Crystal	Symmetry	Theory	Result
CaGaAl	P63mc	r²SCAN	formation energy -0.48 eV per atom
Li4Mn3TaS8	R-3m	r²SCAN	nearest neighbours (Ta–S) 2.46 Å; nearest neighbours (Mn–S) 2.47 Å; nearest neighbours (Li–S) 2.58 Å
AgPtCl2F4	C2/m	r²SCAN	magnetic moment 0.12 μB per atom
Sr2CuAgSb2	P-6m2	r2SCAN+rVV10	volume 27.0 Å³ per atom
In2Ga8Al	P4/mmm	r²SCAN	width of hyperbolic range 0.00 eV; mean interband ε2 from 800 to 2500 nm 90
PrSI	R-3m	r2SCAN+rVV10	electron mass (in the ab plane) 0.89 m_e; electron mass (along c) 12 m_e
SrCaTiNbO6	F-43m	r2SCAN+U	reflectance (450 nm) 8 %; reflectance (550 nm) 5 %; reflectance (633 nm) 1 %; reflectance (650 nm) 0.0 %
KTlCuBr4	P21/m	HSE06	theoretical least direct gap 1.45 eV; theoretical band gap with spin-orbit coupling 1.35 eV
HgOsO4	C2/c	r2SCAN+rVV10	wavelength (dip in reflectance) 460 nm; reflectance (dip in reflectance) 13 %
YNi2Ge2	P4/nmm	r²SCAN	width of hyperbolic range 0.00 eV; mean interband ε2 from 800 to 2500 nm 29
Sc3Pt2Si4	C2/m	r²SCAN	permittivity at 633 nm (ε1) 1.3; permittivity at 633 nm (ε2) 22
Ca2Cu3ZnGa4	P-4m2	r²SCAN	elastic constant (C11) 125 GPa; elastic constant (C12) 34.7 GPa; elastic constant (C13) 66.8 GPa; elastic constant (C33) 109 GPa; elastic constant (C44) 33.6 GPa; elastic constant (C66) 30.7 GPa
La2Au4ZnGa3	P-4m2	r²SCAN	mean Bader basin volume (La) 22.5 Å³; mean Bader basin volume (Au) 25.2 Å³; mean Bader basin volume (Zn) 14.8 Å³; mean Bader basin volume (Ga) 15.7 Å³
Pd4AuTe8	R-3m	r2SCAN+rVV10	mean Bader charge (Pd) -0.14 e; mean Bader charge (Au) -0.22 e; mean Bader charge (Te) 0.10 e
magnesium ditelluride	Pnnm	r2SCAN with spin–orbit coupling	r2SCAN gap with the coupling 1.00 eV
Eu(SO4)(OH)	P2_1/c	r²SCAN	electrons per atom (filled shells, Eu 5d) 1.1; band centre from the valence band top (filled shells, Eu 5d) -3.63 eV; electrons per atom (filled shells, Eu 4f) 6.2; band centre from the valence band top (filled shells, Eu 4f) -0.96 eV; electrons per atom (filled shells, H 1s) 0.3; band centre from the valence band top (filled shells, H 1s) -4.84 eV